According to HSE06@PBE, the RbKCl2 (1 1 0) surface (P4/mmm, no. 123) (13.1 Å slab) has a valence band maximum below the vacuum level of 7.09 eV.
At the MS2 level, the GaAlO3 (10-11) surface (R-3, no. 148) (8.1 Å slab) shows a valence band maximum below the vacuum level of 7.42 eV.
At the PBE level, a 2D form of AlN shows a valence band maximum below the vacuum level of 5.32 eV.
According to HSE06@PBE, a 2D form of H2CdO2 (P-3m1, no. 164) (3-layer) has a valence band maximum below the vacuum level of 5.61 eV.
According to PBE, the Ba2HfO4 (0 0 1) surface (I4/mmm, no. 139) (6.8 Å slab) has a valence band maximum below the vacuum level of 3.63 eV.
According to HSE06@PBE, the ZnSiN2 (11-20) surface (P3m1, no. 156) (6.1 Å slab) has a valence band maximum below the vacuum level of 6.40 eV.
According to rev-vdW-DF2, the KSbSe2 (0 0 1) surface (P2/c, no. 13) (18.8 Å slab) has a valence band maximum below the vacuum level of 4.96 eV.
According to r2SCAN, the (11-20) surface of In2GaAsSb2 (P3m1) (4.4 Å film) has a valence band maximum below the vacuum level of 5.12 eV.
According to rSCAN, a 2D form of 4H-SnS2 (P6_3mc, no. 186) (5-layer) (remark: doubtful) has a valence band maximum below the vacuum level of 6.93 eV. As measured, SnS2 (P-3m1) has an ionisation energy of 6.44 eV (single crystal, 300 K, slight surface contamination, possible band bending, XPS).
According to HSE06, the MgZnTe2 (1 0 0) surface (Pmn2_1, no. 31) (8.9 Å slab) has a valence band maximum below the vacuum level of 6.16 eV.
At the PBE+D3(BJ) level, a 2D form of rhombohedral Bi2Se3 (R-3m, no. 166) (3-layer) shows a valence band maximum below the vacuum level of 5.47 eV.
According to BLYP, the SrCl2 (1 0 0) surface (Pnnm, no. 58) (16.5 Å slab) has a valence band maximum below the vacuum level of 7.28 eV.
At the PBEsol level, the orthorhombic YMnO3 (1 0 0) surface (5.6 Å slab) shows a valence band maximum below the vacuum level of 5.00 eV.
According to HSE06, a 2D form of Zr2TiSnS5Se3 has a valence band maximum below the vacuum level of 6.36 eV.
According to HSE06@PBE, the CsLiS (11-20) surface (P6_3/mmc, no. 194) (6.4 Å slab) has a valence band maximum below the vacuum level of 4.32 eV.
At the PBEsol level, the HgZnSeTe (11-20) surface (P3m1, no. 156) (4.3 Å slab) shows a valence band maximum below the vacuum level of 5.56 eV.